Computed values

Calculations on O on N's site in wurtzite AlN (space group P63mc) (charge +1, no free-carrier scattering, averaged over directions) with HSE06 (partly with r2SCAN force constants) + T-matrix and Boltzmann transport (remark: the same calculation in r2SCAN missed its lab check on dopants that give free carriers; the defect's scattering is probably a little low) yield a lattice contribution to the thermal conductivity at 300 K with 1 × 10¹⁷ defects per cm³ of 340 W m⁻¹ K⁻¹, a lattice thermal conductivity at 300 K for a defect concentration of 1 × 10¹⁸ cm⁻³ of 340 W m⁻¹ K⁻¹, a κ_lat(300 K) at a defect concentration of 1×10¹⁹ cm⁻³ of 334 W m⁻¹ K⁻¹, a kph (300 K, defect conc. 1e20 cm⁻³) of 294 W m⁻¹ K⁻¹ and a phononic thermal conductivity at 300 K with 1 × 10²¹ defects per cubic centimetre of 184 W m⁻¹ K⁻¹.